Simulation summary

Task: estimate the r2SCAN+rVV10 result for a neutral Ge interstitial in SnGe7SSe7 (Pm) (32-atom cell, from the pure elements).
Answer: formation energy 1.82 eV

Task: estimate the DFT-PBE result for the neutral Vac_Te defect (site 2 of 2) in In4Te3 (R-3m, #166) (28-atom cell, Te-rich growth conditions) (remark: doubtful: it includes the strain energy of another functional's geometry).
Answer: formation energy 1.38 eV

Task: estimate the rVV10 result for the neutral Mo_W defect (site 2 of 2) in ordered W0.75Mo0.25S2 (P-6m2, #187) (supercell size: 48 atoms, reference: pure elements).
Answer: formation energy -0.23 eV

Task: estimate the PET-OMat-S (machine-learned potential) result for the neutral Vac_Al defect (site 1 of 2) in ordered In0.5Al0.5N (P3m1, #156) (supercell size: 32 atoms, reference: pure elements).
Answer: formation energy 7.68 eV